Calculated properties

According to r2SCAN, interstitial bromine (Br_{i}) diffusion in VSi2 (vanadium disilicide) [P6222, No. 180] (in its stable configuration Br displaces Si and occupies its site, at the highest-energy transition state for 3D diffusion, Br coordinated by 2 V and 6 Si, host Si off its regular sites) has a Bader charge of Br of -1.08 e and a Bader volume of Br of 16.6 Å³.
According to r2SCAN on r2SCAN+rVV10 geometries, a Br atom (bonded to Ga of the surface; accepting 3 H bonds from O) of reacted HBr (split into Br (on Ga) and H (on O)) on hydroxylated β-Ga2O3(010), with 5.8 terminal OH and 5.8 bridging OH per nm² (coverage 0.73 per nm²) (remark: other products may be lower) has a Bader charge of Br (ground state) of -0.66 e, a Bader charge of Br (with the core hole, counting its charge) of 0.07 e and an adsorbate's gain of Bader electrons with the core hole (which overstates the charge transfer) of 0.27.
At the r2SCAN on r2SCAN+rVV10 geometries level, a Br atom (in Br2Ti; bonded to Ti; accepting an H bond from O; one of 2 alike) of the adsorbed product of the step O-H* + O-TiBr3* → (O)2TiBr2* + HBr (earlier: TiBr4 binds at O-H and loses Br as HBr) on TiO2(001) (anatase, hydroxylated, terminal OH at 4.7 nm⁻²) (θ = 0.78 nm⁻²) (remark: the real surface's full reconstruction is left out; the product may have lower forms) shows a Bader charge of Br (ground state) of -0.53 e, a Bader charge of Br (with the core hole, counting its charge) of 0.14 e and an adsorbate's gain of Bader electrons with the core hole (which overstates the charge transfer) of 0.26.
According to r2SCAN on r2SCAN+rVV10 geometries, a Br atom (bonded to Si) of intact adsorbed SiBr4 on Ir(111), with a quarter layer of O in fcc hollows (2×2) (coverage 0.98 per nm²) (remark: at best metastable, as a reacted form is lower) has a Bader charge of Br (ground state) of -0.63 e, a Bader charge of Br (with the core hole, counting its charge) of 0.00 e and an adsorbate's gain of Bader electrons with the core hole (which overstates the charge transfer) of 0.72.
At the r2SCAN on r2SCAN+rVV10 geometries level, a Br atom (no bond to the surface; accepting 3 H bonds from N) of reacted HBr (split into Br (with no bond to the surface) and H (on N)) on β-Si3N4(0001) with 6.0 Si-H and 6.0 NH per nm² (θ = 0.67 nm⁻²) (remark: other products may be lower) shows a Bader charge of Br (ground state) of -0.74 e, a Bader charge of Br (with the core hole, counting its charge) of 0.04 e and an adsorbate's gain of Bader electrons with the core hole (which overstates the charge transfer) of 0.21.
According to r2SCAN on r2SCAN+rVV10 geometries, a Br atom (bonded to O and Zr of the surface) of reacted Br2 (split into Br (on Zr) and Br (on O and Zr)) on clean monoclinic ZrO2(-111) slab (θ = 0.75 nm⁻²) (remark: other products may be lower; less sure, as electrons probably drifted into a level that the hole pulls down) has a Bader charge of Br (with the core hole, counting its charge) of 0.58 e and an adsorbate's gain of Bader electrons with the core hole (which overstates the charge transfer) of 0.51.
According to r2SCAN on r2SCAN+rVV10 geometries, a Br atom (no bond to the surface; accepting 3 H bonds from N, accepting an H bond from O) of reacted HBr (split into Br (with no bond to the surface) and H (on N)) on amorphous Si2N2O with 1.7 NH2, 3.4 OH and 3.4 NH per nm² (coverage 0.85 per nm²) (remark: one small patch, and a learned potential made the glass; the surface is metastable, as it has a lower form; other products may be lower) has a Bader charge of Br (ground state) of -0.74 e, a Bader charge of Br (with the core hole, counting its charge) of 0.06 e and an adsorbate's gain of Bader electrons with the core hole (which overstates the charge transfer) of 0.20.